{"compound": "NbFeAs", "space_group": "Pnma", "method": "r2SCAN+rVV10", "computed band gap [eV]": 0.00}
{"compound": "selenium-doped CuI with a dopant concentration of 10^15.1 cm⁻³, grown at 200 °C and anion share 1", "method": "VASP (PBEsol with hybrid band edges)", "log₁₀(p/cm⁻³)": 19.03, "acceptor ionization energy [eV]": 0.375, "log10 of the compensating charge density in cm⁻³": 16.11, "log10 concentration at the solubility limit (at./cm³)": 15.10, "supersaturation of the dopant [eV]": -0.000220}
{"compound": "TiBH", "space_group": "No. 166", "method": "GGA-PBEsol", "cell volume per atom [A^3/atom]": 7.7}
{"compound": "system with formula (HF)2(HCl)3", "method": "PySCF (PBE-D3)", "E_b per molecule [kJ/mol]": 24.2, "non-pairwise share of the interaction [%]": 44.1, "binding energy E_b of the least strongly bound monomer [kJ/mol]": 58.5}
{"compound": "Hf2RbN3", "space_group": "No. 164", "method": "r2SCAN+rVV10", "density [g/cm³]": 9.37, "atomization energy per atom [eV/atom]": 6.40}
{"compound": "zinc defect in Al10Ga26N36", "method": "VASP (PBE+U)", "log10 of the capture coefficient for holes [cm³/s]": -5.04, "electron capture coefficient (radiative) [10⁻¹³ cm³/s]": 0.636}
{"compound": "BeMgCs2Cl6", "space_group": "No. 164", "method": "r²SCAN", "heat of formation [eV/atom]": -2.02}
{"compound": "Rh6ScP4", "space_group": "No. 174", "method": "r²SCAN", "total magnetic moment per atom [μB/atom]": 0.00}